formula; space group; case; functional; remark; total magnetic moment per atom [Bohr magnetons per atom]
CoNiCu3; R3m; (11-20) surface, 6.2 Å film; DFT-HSE06; -; 0.58
MnNi2Zn; Fm-3m; (110) surface, 4.0 Å film; DFT-PBEsol; -; 1.14
Fe8Si(100) surface; I4/mmm, No. 139; film thickness 10.9 Å; DFT-PBEsol; doubtful; 1.02
BiRuPb2O6; P2_1/c, No. 14; -; DFT-PBEsol; not the ground state; 0.27
α-Sr2VO4; I4/mmm; (001) surface, 6.3 Å film; DFT-r2SCAN; -; 0.14
RuCo3Cr12; Fm-3, No. 202; -; DFT-r2SCAN; -; 0.51
NpI3; Cmcm, No. 63; 2D sheet, thickness of 2 layers; rVV10+SOC; -; 0.94
Co5Cr(010) surface; Cm, No. 8; film thickness 6.2 Å; optB88-vdW; doubtful: the cells may be in different spin or electronic states, so their differences needn't come from the stated change; 1.12
In2V2O7; C2/m; (110) surface, 15.4 Å film; DFT-PBEsol; -; 0.06
RuGdO4(001) surface; P2_1/c, No. 14; film thickness 10.8 Å; DFT-r2SCAN; "not the ground state; doubtful"; 1.22
Co2Cu9Sb; P-3m1, No. 164; -; TM; not the ground state; 0.30
CrHfP; -; slab model of the (001) surface, ≈8 Å thick, Hf → Fe substitution at the outermost Hf sites; DFT-PBEsol; doubtful; 0.60
HoFe2B2; I4/mmm; -; DFT-PBEsol; -; 1.02
Co2IrHf2; -; slab model of the (100) surface, slab thickness of about 10 Å, surface indexed in the ordered cell; DFT-r2SCAN; -; 0.37
Hf2TaTiO8; C222; -; optPBE-vdW; -; 0.08
BaVS3; Cmc21; -; HSEsol; -; 0.20